DFT results

## K3Sr2PuO6 (C2/m)
r2SCAN+U results
Pu atomic magnetic moment μ(Pu): 2.82 μB